Ag3Pt2Ba3 [Cmcm, no. 63]
functional: r2SCAN meta-GGA
(ρλ)_max (worst transport axis): 65.1 ×10⁻¹⁶ Ω m²

CeB2O4Cl [P-1, no. 2]
functional: r2SCAN+U
K/G: 2.19
longitudinal wave velocity: 5.61 km/s
speed of sound (transverse waves): 2.99 km/s
average speed of sound: 3.34 km/s
ΘD: 419 K
minimum lattice thermal conductivity: 1.1 W/(m·K)

Au2GeTe3 [Imm2]
functional: r2SCAN+rVV10
N(EF) with SOC: 0.23 per eV per atom

SnGa4Mg [P-1, no. 2]
functional: r2SCAN meta-GGA
calculated band gap: 0.00 eV

Zn2Au3Ta [P4/mmm, no. 123]
functional: r2SCAN meta-GGA
absolute value of the nuclear quadrupole coupling constant of zinc: 1.68 MHz
max. NQR freq. (Zn): 0.505 MHz

lead sesquioxide [Cmcm, no. 63]
functional: r2SCAN+rVV10
K/G: 2.27
longitudinal wave velocity: 3.62 km/s
speed of sound (transverse waves): 1.91 km/s
average speed of sound: 2.13 km/s
ΘD: 257 K
minimum lattice thermal conductivity: 0.68 W/(m·K)

Ni3CuLi4O8 [C2/m, no. 12]
functional: r2SCAN+U
dNN(Cu–O): 1.84 Å
dNN(Ni–O): 1.88 Å
dNN(Li–O): 1.99 Å

Li8P2S [Immm]
functional: r2SCAN meta-GGA
P 3p electron count per atom (filled states): 5.0
DOS-weighted average of E − E_VBM over occupied P 3p states: -1.56 eV
S 3p electron count per atom (filled states): 5.4
DOS-weighted average of E − E_VBM over occupied S 3p states: -3.41 eV